Calculated properties

WS3 (tungsten trisulphide) [P6/mmm, #191] was studied in MACE-MPA-0 (machine-learned potential) (remark: doubtful: it includes the strain energy of another functional's geometry), where its total energy with respect to the P4/ncc structure equals 109.8 meV atom⁻¹.